Simulation summary

According to hybrid DFT (HSE06), Ag3MgZn3 (10-10) (No. 176) (d_slab = 13.0 Å) (remark: doubtful: it includes the strain energy of another functional's geometry) has a surface formation energy of 0.96 J/m2.
At the PET-OMat-S (machine-learned potential) level, FePt3V2 (010) (No. 65) (d_slab = 5.7 Å) (remark: not the ground state) shows a surface formation energy of 2.37 J/m2.